Calculated properties

1. N2 Sb3 Sr2 Y4 (space group I4/mmm): r2SCAN+rVV10 compression modulus 69 GPa